Calculated properties

TiTe2 (P-31c) / r2SCAN+rVV10 / ρ 5.79 g/cm^3 / energy relative to competing phases 23 meV/atom / cohesion energy 4.12 eV per atom / electronic density of states at the Fermi level N(EF) 0.45 per eV per atom; vs experimental value: TiTe2 (P-3m1): density 6.24 g/cm³, cohesive energy 3.84 eV per atom (heats of formation)
Ti33Ge2Si13 (I422) / DFT-r2SCAN / G-modulus 93 GPa / Young's modulus 229 GPa